Calculated properties

| formula | symmetry | case | theory | remark | result |
|---|---|---|---|---|---|
| AlCl3 adsorbed on bare Pd(111) | - | coverage 0.95 per nm², intact | r2SCAN+rVV10 | this method missed its lab check; counts from the monomer, though the vapour can be largely dimers | ΔE_ads (negative means binding) -2.35 eV |
| fluorosilicate glass (SiOF) with 7% F (modelled as Si36F8O68) | - | reaction Si-O + NH3 → Si-NH2 + H-O of one molecule with one Si-O bond, at one 1.62 Å bond picked as typical, with the attacked Si bonded to 4 O, and the leaving O to 2 Si at an angle of 142° to the bond | rev-vdW-DF2 on r2SCAN+rVV10 geometries | not checked against measurements; the glass is a bond-switching model; other bonds change too | pre-reactive complex energy relative to the separated reactants (free molecule and empty glass) -0.26 eV |
| gas-phase negative ion formation via e⁻ + NbOCl2 → NbOCl⁻ + Cl | - | - | CCSD(T)//ωB97X-D3(BJ) | not checked against measurements; some of this molecule's thresholds have a large triples correction | 0 K thermochemical limit for the reaction 3.19 eV |
| (Ca, Sn)-codoped w-AlN with Ca on 4.17% and Sn on 4.17% of cation sites | - | zero stress, one Al44Ca2Sn2N48 special quasirandom structure (SQS), single-domain | LDA | not checked against measurements | C11 363 GPa; C12 139 GPa; C13 115 GPa; C33 335 GPa; C44 105 GPa |
| rutile cell of 8 TiO2 formula units with substitution of 1 Ba for Ti and 2 F for O | - | lowest-energy ordering found, stress-free Imm2 structure, ideal rutile setting with a ≤ b | PBEsol | not checked against measurements; the rutile cell is partly reconstructed | lattice constant a 5.075 angstrom; b 5.075 angstrom; unit-cell edge length c 2.969 angstrom; volume per formula unit 37.28 Å^3; maximum absolute deviation of the lattice angles α, β, γ from 90° 12.8 deg |
| amorphous InGaZnO4 with a low mass density of 5.24 g cm⁻³ | - | Zn atom (bonded to 3 O; to 4 O without the defect; 2.92 Å from the defect) at an O vacancy (charge 0; the missing O was bonded to 1 In and 2 Zn; nearest metals In at 1.7 Å, Zn at 1.7 Å, Zn at 2.9 Å, Ga at 3.1 Å and Ga at 3.3 Å) | HSE06 on r2SCAN geometries | such values missed their lab check; a learned potential made the glass | nuclear quadrupole coupling constant C_Q of ⁶⁷Zn 52.6 MHz |
| an isolated pair of neutral Mg and Zn atoms | - | lowest electronic state found, head-on collision, by centre-of-mass energy | scalar-relativistic LDA | not checked against measurements | internuclear separation at closest approach for E = 1 eV 2.134 angstrom; internuclear separation at closest approach for E = 3 eV 1.849 angstrom; internuclear separation at closest approach for E = 10 eV 1.479 angstrom; internuclear separation at closest approach for E = 30 eV 1.156 angstrom; internuclear separation at closest approach for E = 100 eV 0.882 angstrom; internuclear separation at closest approach for E = 300 eV 0.664 angstrom |
| second transition state in the aqueous oxidation of the Ga-P bond of GaCl2(H2O)-PH2 (a cluster model of GaP) by Br2 | - | 3 further explicit waters, etchant at 1 mol/L, multistep oxidation; at this point: Ga-P breaks | B3LYP-D4/C-PCM | - | Ga–P(leaving group) distance 3.045 angstrom; imaginary frequency magnitude 42 cm^-1 |
| N_O in amorphous In-Zn oxide (In:Zn = 2:1) | - | O site with initial bond lengths O–In 2.09, 2.22, 2.25 Å and O–Zn 2.47 Å, Fermi level at the CBM, chemical potentials from ½N2 and ½O2 | DD-PBE0 | a learned potential made the glass; not checked against measurements, and a related check on crystals missed; one site in one model; includes a lasting rearrangement of the glass | energy required to form the defect in charge state -1 3.48 eV |
| O-precovered Ru(0001) (0.25 ML, hcp sites, 2×2) | - | C atom (bonded to H, C and N; C-C 1.36 Å, C-N 1.38 Å) of intact adsorbed imidazole, adsorption density 0.99 nm⁻² | r2SCAN+rVV10 | - | internuclear distance of the carbon-hydrogen bond 1.08 angstrom; vertical position with respect to the top non-H surface atom prior to adsorption 1.9 angstrom |
| ion-pair process e⁻ + Mo(CO)2(PH3) → [Mo(CO)2]⁻ + [PH3]⁺ + e⁻ (gas phase) | - | - | B2GP-PLYP-D3(BJ)//ωB97X-D3(BJ) | not checked against measurements | 0 K thermochemical limit for the reaction 10.52 eV |
| Ir | Fm-3m, no. 225 | beryllium on an iridium site at a coherent twin boundary (CTB) on (111) | RPBE on r2SCAN geometries | not checked against measurements | ΔE_seg (site adjacent to the fault plane, nearest position, negative = segregation favored) -0.163 eV |
| chlorinated monoclinic HfO2(-111), with 2.3 terminal Cl and 6.9 bridging Cl per nm² | - | surface Cl atom (bonded to Hf; level with the surface's top heavy atom; one of 3 alike) | HSE06 ΔSCF on r2SCAN+rVV10 geometries | its lab check passed, but had no case like this | Cl 2p3/2 binding energy (referenced to the vacuum level, calibrated to one measured line) 203.90 eV |
| S-decorated Σ9 [1-10] (221) symmetrical tilt GB in CsCl-type RuAl (S on Ru sites) | - | 1.25 solute atoms/nm² | r²SCAN | not checked against measurements | E_seg at the most stable site vs. the same site type in bulk RuAl (negative if bound) -1.92 eV |
| gas-phase reaction HfF4(NHMe2) → HfF4 + HNMe2 | - | - | a collision-limit estimate on PBE0-D3(BJ) | not checked against measurements | log10 of the upper limit to the high-pressure-limit rate constant (s⁻¹) at 200 °C 6.0; log10 of the upper limit to the high-pressure-limit rate constant (s⁻¹) at 300 °C 8.1; log10 of the upper limit to the high-pressure-limit rate constant (s⁻¹) at 400 °C 9.6 |
| fluorinated anatase TiO2(101) carrying 10.3 F/nm² | - | reaction Ti* + 4 F* + 2 Al(CH3)3(g) → Ti vacancy + TiF2(CH3)2(g) + 2 AlF(CH3)2(g) at a top Ti atom (originally bonded to 4 O and 2 F), 1.16 nm^2 surface supercell | r2SCAN+rVV10 | this method missed its lab check on which materials etch | overall reaction energy per atom removed 3.66 eV |